Computed values

When RbSrSb (Pnma, orthorhombic) is calculated with HSE06+D3, the magnetic moment is 0.00 μB per atom. When ZrAuIn (F-43m, cubic) is calculated with r2SCAN meta-GGA, the magnetic moment is 0.00 μB per atom. We ran r2SCAN meta-GGA on Sc4Ni3 (I4/mmm, tetragonal) and found that its formation energy from the elements is -0.39 eV atom⁻¹. When Lu6YOs3 (P6_3mc, hexagonal) is calculated with r2SCAN meta-GGA, the mean atomic volume is 23.8 Å³ per atom.